Computed values

Crystal  Space group  Case  Functional  Remark  Result
BaPtAs2  Cmcm  at the r2SCAN equilibrium geometry, lattice constants ordered c < a < b  r2SCAN + SOC  -  G/A (ballistic) across (001) 0.363 ×10¹⁵ S/m²; G/A (ballistic) across (100) 0.336 ×10¹⁵ S/m²; G/A (ballistic) across (010) 0.165 ×10¹⁵ S/m²; G/A (ballistic) across (110) 0.328 ×10¹⁵ S/m²; G/A (ballistic) across (101) 0.373 ×10¹⁵ S/m²; G/A (ballistic) across (011) 0.355 ×10¹⁵ S/m²
InGaZnO4 quenched into the amorphous state at 3 K ps⁻¹  -  O atom (bonded to 2 Ga and 1 Zn; 3.72 Å from the defect) at an O vacancy holding one H (charge -1; as H on metal; the missing O was bonded to 1 In, 1 Ga and 1 Zn; nearest metals In at 1.7 Å, Ga at 1.8 Å, Zn at 2.1 Å, Zn at 2.8 Å and Ga at 3.1 Å)  r2SCAN meta-GGA  such values missed their lab check; a learned potential made the glass; metals trap two of the electrons, and in HSE06 such forms are almost never as stable as charge +1  oxygen-17 quadrupolar coupling C_Q 4.67 MHz; EFG tensor asymmetry 0.45
H-passivated Si(001)-(2×1) with +3.0% biaxial in-plane strain  -  reaction H* + H* → H2(g) (recombinative desorption; both atoms leave one Si atom) with both atoms from the first of two neighbouring top atoms that aren't dimerised (SiH-H and SiH-H), 2.51 nm² slab cell  r2SCAN+rVV10  -  zero-point vibrational contribution to the energy of reaction to the separated products -0.16 eV
gas-phase reaction PtCpMe3 → PtCpMe2 + Me  -  -  a collision-limit estimate on ωB97M(2)//PBE0-D3(BJ)  not checked against measurements  common logarithm of an upper bound on the high-pressure-limit rate constant in s⁻¹ at 200 °C -6.7; common logarithm of an upper bound on the high-pressure-limit rate constant in s⁻¹ at 300 °C -2.3; common logarithm of an upper bound on the high-pressure-limit rate constant in s⁻¹ at 400 °C 0.8
LiNbO3-type LiTaO3  -  H at the O position (H_{O}), under the most favourable growth conditions for the dopant, Δμ_H = -0.71 eV and Δμ_O = -4.41 eV relative to the elemental phases  r2SCAN with HSE06 band edges  not checked against measurements  E_f(q = +1, E_F = E_VBM) -2.91 eV; defect formation energy E^f for a mid-gap Fermi level -0.19 eV
4H-SiC  -  Bi at the C position (Bi_{C}), 4H, hexagonal carbon site, +1 charge state, electron-phonon scattering neglected, isotropic average  r2SCAN + T-matrix and Boltzmann transport  this method missed its lab check on dopants that give free carriers; the defect's scattering is probably a little low; rough, as it's largely extrapolated to long waves  κ_ph (T = 300 K, n_def = 1 × 10²¹ cm⁻³) 31.8 W/(m K)
MoN  Pnma  Co diffusing by the vacancy mechanism, substituting for Mo, with an Mo vacancy partner, cell setting b < c < a  HSE06 on r2SCAN geometries  not checked against measurements; the perfect host can distort, which makes this less sure; a hybrid on so coarse a k-mesh is unreliable in a metal; activation energies built on it missed their lab check  diffusion barrier along [010] 2.46 eV
diamond (C)  -  H–Al defect pair (H_{i}–Al_{C}), charge 0, Cs symmetry, atom: the defect's H, with 1 C and 1 Al as neighbours  r2SCAN meta-GGA  -  on-site force constant along the stiffest axis (all other atoms fixed) 28.7 eV/Å²; self-force constant along the middle principal axis with the rest of the lattice frozen 16.2 eV/Å²; lowest eigenvalue of the single-atom Hessian (all other atoms frozen) 3.52 eV/Å²; E_ZP(H) − E_ZP(D) in the harmonic approximation 103 meV
gaseous GeCl3(OSiMe3)⁻  -  doublet, anion of: trichloro(trimethylsiloxy)germane  ωB97X-D3(BJ)  -  zero-point vibrational energy (ZPVE) 3.244 eV
a free-standing (100) film of 6 cation layers cut from polar orthorhombic (Pca21) HfO2  -  polar axis c, 1×2 cell, bare, doped with 2 N for O and 1 O vacancy per 51 Å² cell, dopants in the outermost cation layer  PBEsol on r2SCAN+rVV10 geometries  not checked against measurements; the doped film is only metastable  energy of solution of nitrogen from NH3, releasing H2O 2.582 eV per N; E_vac offset change vs. undoped film (dopant-side face − far face) -0.27 eV
Zr at the Σ5 (310)[001] symmetric tilt grain boundary in fcc Cu  -  one solute atom per 0.81 nm²  r2SCAN meta-GGA  not checked against measurements  energy change on moving the solute from a substitutional site in bulk Cu to its most stable site on either fracture surface -0.59 eV
diamond-cubic Ge  Fd-3m  As–Al defect pair (As_{Ge}–Al_{Ge}), at the experimental lattice parameters, charge state 0  r2SCAN meta-GGA  -  average Bader charge of 3 Ge atoms 3.1 Å from the defect center (lower-valued of 2 types at that distance) -0.49 e; mean Bader charge on the 3 Ge atoms in the higher-valued of 2 groups at 3.1 Å from the defect centre 0.12 e; average net Bader charge of 2 germanium atoms at a distance of 4.2 Å from the defect centre 0.00 e; average net Bader charge of 6 germanium atoms at a distance of 5.1 Å from the defect centre 0.00 e
reaction Ru(EtCp)2* → Ru(cyclo[C(CHCH3)CHCHCHCH])(EtCp)* + H* on Ru(0001)  -  -  harmonic transition-state theory on RPBE//rev-vdW-DF2  the reactant is unbound in this method, so this means little  log10 of the forward rate constant in s⁻¹ at 200 °C 6.8; log10 of the forward rate constant in s⁻¹ at 300 °C 7.9; log10 of the forward rate constant in s⁻¹ at 400 °C 8.7
TaSi2  P6222  Ag at the Si position (Ag_{Si})  optB86b-vdW on r2SCAN geometries  not checked against measurements  dissolution energy of Ag with elemental bulk Ag and Si as reference states 1.80 eV
CCC adsorbed on Al-terminated RuAl(100)  -  -  rev-vdW-DF2  this method missed its lab check  ΔE_f [CH4(g)/H2(g) reference] 6.39 eV
tetragonal P4mm KNbO3(001) slab between two Ir-terminated IrAl(001) contacts held at the same potential  -  17 cation layers, NbO2-terminated, CsCl-type IrAl strained to match the film, abrupt interfaces, single domain  r2SCAN+rVV10  not checked against measurements; the electrode is strained by up to 6.1%; carriers spilled into the film in r2SCAN+rVV10, so barriers and fields reflect a pinned band edge, not the interface  P_z(film center)/P_z(bulk) 76 %
bare TiN(100)  -  reaction MoCl5 → MoCl4* + Cl* at a full inhibitor layer of acetic acid (bound by AcOH → C2H3O2* + ½ H2; 5.6 per nm²), 1.78 nm² cell, gas at 10 Pa  transition-state theory on optB88-vdW//r2SCAN+rVV10  not checked against measurements; each molecule is taken to wait as the bound ion; from a constrained structure, not a true saddle; the adsorbed precursor is ionized, so this holds only at about one per cell; with estimated vibrations  log10[k(400 °C)/s⁻¹] for the adsorbed precursor state reacting -6.9
I_2 stacking fault on the (0001) plane of a chemically disordered hcp Ru0.667Rh0.333 alloy  -  segregation not included  PBEsol on r2SCAN geometries  the same calculation in r2SCAN missed its lab check  fault energy γ 381 mJ/m²
bare W(110)  -  reaction MoO2Cl2 → MoO2Cl* + Cl* at a full inhibitor layer of acetylacetone (enol) (bound by Hacac → C5H7O2* + ½ H2; 2.7 per nm²), 1.48 nm² cell, gas at 10 Pa  transition-state theory on optB88-vdW//r2SCAN+rVV10  not checked against measurements; from a constrained structure, not a true saddle; the top may be a constrained point on the way into the layer; with estimated vibrations  common logarithm of the net per-site reaction rate in s⁻¹ at 250 °C, competition from other reactions ignored -3.7; common logarithm of the net per-site reaction rate in s⁻¹ at 400 °C, competition from other reactions ignored -3.0; common logarithm of the net per-site reaction rate in s⁻¹ at 550 °C, competition from other reactions ignored -2.7
Si3N4(0001) (β phase, NH2: 6.0 nm⁻², NH: 6.0 nm⁻²)  -  N atom (in CH5InN; bonded to 2 H and In; accepting 2 H bonds from N) of the adsorbed product of the step N-InMe2* + NH3 → N-InMe(NH2)* + CH4 (earlier: InMe3 binds at N-H and loses Me as CH4), coverage = 0.67/nm2  HSE06 ΔSCF on r2SCAN+rVV10 geometries  not checked against measurements; the product may have lower forms  XPS chemical shift of N 1s vs. N bonded to 3 H in NH3(g) -3.87 eV
Ta2O5 glass  -  one He atom, diffusion bottleneck of a single cell, in an Ta5O5 ring, centered 1.88 Å from the closest atom of the guest-free glass, closest contact d(He–O) = 2.15 Å  r2SCAN+rVV10  not checked against measurements; a learned potential made the glass  overall permeation barrier along the optimal minimum-energy path (MEP) through the glass, referenced to the isolated gas species 0.74 eV; percolation barrier for diffusion through the glass, measured from the deepest site 0.74 eV; ZPVE contribution to the permeation energy barrier 0.06 eV
Pca2_1 Hf0.5Zr0.5O2 (001) slab in vacuum (4 cation layers)  -  polar axis [001], Hf planes alternating with Zr planes, adsorbed F⁻ (positive face) and F on O sites (negative face), each at a coverage of 1 per 26 Å²  r2SCAN+rVV10  not checked against measurements  mean bond length in cation plane 1 from the P+ surface 2.057 angstrom; mean bond length in cation plane 2 from the P+ surface 2.146 angstrom; mean bond length in cation plane 3 from the P+ surface 2.140 angstrom; mean bond length in cation plane 4 from the P+ surface 2.095 angstrom
dissociation of adsorbed Mo(NH)Br3 into adsorbed MoNBr3 and H on Mo/N-terminated β-Mo2N(001)  -  -  RPBE//rev-vdW-DF2  this method puts whole depositions too far uphill; the program warned about an electronic state  reaction energy at infinite separation of the adsorbed species -0.13 eV
cubic CaF2  -  vacancy–O defect pair (V_{F}–O_{F}), charge 0, atom: F with 4 Ca at 2.31 to 2.51 Å, 2.5 Å from the defect  r2SCAN meta-GGA  -  ground-state Bader charge of F -0.85 e; F Bader charge variation ΔQ with respect to the perfect lattice 0.00 e
(001)-oriented SrRuO3/P4mm-PbTiO3/SrRuO3 heterostructure with RuO2-terminated electrodes under short-circuit boundary conditions  -  thickness 17 cation planes, terminated by PbO, in-plane biaxial strain -3%, SrRuO3 in the cubic perovskite structure strained to match the ferroelectric, abrupt junctions, single-domain state  HSE06 band edges on the r2SCAN+rVV10 line-up  this method missed its lab check; sensitive to spin; carriers spilled into the film in r2SCAN+rVV10, so barriers and fields reflect a pinned band edge, not the interface  electron SBH at the interface on the tail side of the polarization vector 2.26 eV; n-type Schottky barrier with polarisation pointing towards the interface 0.24 eV; hole Schottky barrier height with polarization pointing away from the interface 0.72 eV; Φ_p (P pointing toward the interface) 2.74 eV
pair of neutral Y and Os atoms in vacuum  -  pair energy minus the sum of the isolated-atom energies, lowest state found  scalar-relativistic LDA  not checked against measurements; lacks spin-orbit coupling, which matters here  interaction energy at a separation of 1.1 Å 131.9 eV; interaction energy at a separation of 1.2 Å 78.45 eV; interaction energy at a separation of 1.3 Å 45.24 eV; interaction energy at a separation of 1.4 Å 24.44 eV; interaction energy at a separation of 1.5 Å 11.49 eV; interaction energy at a separation of 1.6 Å 3.604 eV
noncentrosymmetric orthorhombic Pca2₁ polymorph of ZrO2  -  (101)-oriented film, ε = +1% (biaxial), monodomain, x1 along the long cell axis, x3 along P referenced to fluorite  DFT (PBEsol)  not checked against measurements  elastic stiffness C11 342 GPa; elastic stiffness C22 377 GPa; elastic stiffness C33 363 GPa; elastic stiffness C23 122 GPa; elastic stiffness C13 103 GPa; elastic stiffness C12 129 GPa
polar Pca2₁ Hf0.5Zr0.5O2 containing Mg on 3.12% of cation sites together with compensating O-site vacancies on 1.56% of O sites  -  fully relaxed, one Zr16Hf15MgO63 special quasirandom structure (SQS), single-domain, x_1 along the long axis and x_3 along P, with P referenced to fluorite  r2SCAN meta-GGA  not checked against measurements  piezoelectric coefficient e33 -1.21 C/m²; piezoelectric coefficient e31 -1.72 C/m²; piezoelectric coefficient e32 -1.61 C/m²; piezoelectric coefficient e15 -0.28 C/m²; piezoelectric coefficient e24 0.66 C/m²
clean Si(001) 2×1  -  reaction SiH4(g) → SiH3* + H* (dissociative adsorption; SiH3 goes to the Ge atom and H to the Si atom) at the two atoms of one dimer (bare Si and bare Ge), 2.36 nm² slab cell  transition-state theory on RPBE//r2SCAN+rVV10  r2SCAN+rVV10 missed its lab check on barriers  lg(r/s⁻¹) per free surface site, gas → TS, 1 Torr, 400 °C -0.7; lg(r/s⁻¹) per free surface site, gas → TS, 1 Torr, 600 °C 0.2; lg(r/s⁻¹) per free surface site, gas → TS, 1 Torr, 800 °C 0.8; lg(r/s⁻¹) per free surface site, gas → TS, 1 Torr, 1000 °C 1.3
α-cristobalite SiO2(101) with 4.9 single Si-OH groups per nm²  -  reaction O-HfCl2(OH)* + H2O → O-HfCl(OH)2* + HCl (co-reactant's ligand exchange; following O-H* + HfCl4 → O-HfCl3* + HCl and then O-HfCl3* + H2O → O-HfCl2(OH)* + HCl; the grafted Hf is bonded to one O and one OH of the surface), 1.63 nm² slab cell  rev-vdW-DF2//r2SCAN+rVV10  r2SCAN+rVV10 missed its lab check on barriers  E_a from the adsorbed state 0.95 eV; ΔE_TS with reactants at infinite separation as reference 0.11 eV; activation energy of the reverse reaction starting from the adsorbed products 0.17 eV; effective energy barrier including the desorption step (largest climb from any state to any later state) 1.11 eV
cross-layer V_S–V_S divacancy in free-standing monolayer 1T-SnS2  -  -  HSE06 hybrid DFT  depends on the cell's size; not checked against measurements  neutral formation energy referenced to α-S 2.42 eV; formation energy in charge state 0 with the chemical potentials at the Sn-rich limit 1.06 eV; formation energy in charge state 0 with the chemical potentials at the S-rich limit 2.42 eV
near-interface oxygen vacancy in a-SiO2/a-InGaZnO4  -  layer: amorphous InGaZnO4, distance from interface 1: 1.3 Å, bonded atoms: 1 Ga + 2 In  HISS  one site in one model; the glass itself may hold the carrier; not converged with the cell's size; a lower structure may be missing; the same calculation in HSE06 missed its lab check  defect level (+2/0) above E_V of a-InGaZnO4 3.35 eV